r2SCAN+U+rVV10 gives CrInO3 (#62) an electrons' least distance to the next band, among the states near their edge of 1.00 eV, an electron mass in the lightest direction of 0.32 mₑ, an electron mass in the heaviest direction of 0.40 mₑ, a distance from the electrons' edge to the other spin's of 0.00 eV, an electrons' distance to the next band at their edge of 1.09 eV and a holes' least distance to the next band, among the states near their edge of 0.03 eV.
r2SCAN+U+rVV10 gives double perovskite strontium nickel molybdate (#87) an electrons' least distance to the next band, among the states near their edge of 0.04 eV, an electron mass in the lightest direction of 2.57 mₑ, an electron mass in the heaviest direction of 3.30 mₑ, a distance from the electrons' edge to the other spin's of 0.00 eV, an electrons' distance to the next band at their edge of 0.16 eV and a holes' least distance to the next band, among the states near their edge of 0.16 eV.
r2SCAN+U+rVV10 predicts that perovskite gadolinium chromite has an electrons' least distance to the next band, among the states near their edge of 0.00 eV, an electron mass in the lightest direction of 1.26 mₑ, an electron mass in the heaviest direction of 1.28 mₑ, a distance from the electrons' edge to the other spin's of 0.00 eV, an electrons' distance to the next band at their edge of 0.01 eV and a holes' least distance to the next band, among the states near their edge of 0.00 eV.